DFT results

Hg4SeS3 (Cm)
functional: DFT (LDA)
remark: doubtful: it includes the strain energy of another functional's geometry
mixing energy relative to HgSe and HgS in the P63mc structure: 4.522 meV per atom